Simulation summary

Pd3 Pt3 Ta4 (Cmmm, No. 65) by rev-vdW-DF2 (remark: doubtful: it includes the strain energy of another functional's geometry) => Ta2Pd3–Ta2Pt3 mixing energy (I4/mmm endmembers as reference) -9.212 meV/atom